Simulation summary

| formula | system | theory | remark | binding energy of the Co 2p3/2 photoemission line (zero at the Fermi level, calibrated using one measured line) [eV] |
|---|---|---|---|---|
| pristine cobalt (0001) substrate | surface Co atom (bonded to 9 Co, and to Cl of the adsorbate; 0.1 Å above the adsorbate-free surface's top heavy atom; one of 6 alike) beside reacted Cl2 (split into 2 × Cl (on Co)), θ = 1.19 nm⁻² | PBEsol ΔSCF on r2SCAN+rVV10 geometries | its calibration, in a metal, may not carry over; other products may be lower; about the mean of a spin-split line | 778.14 |